According to DFT-PBE, monoclinic C3 Si7 Sn2 (Cm) has a mean bond length at the C site for 4-fold coordination of 1.859 Å.

At the DFT-PBEsol level, Si4C3Sn (Pm) shows a mean bond length at the C site for 4-fold coordination of 1.873 Å.

At the DFT-PBE level, triclinic C3 Ge1 Si16 (P1) shows a mean bond length at the C site for 4-fold coordination of 2.000 Å.

According to DFT-PBE, orthorhombic C7 Ge1 Si6 Sn2 (Imm2) has a mean bond length at the C site for 4-fold coordination of 2.025 Å.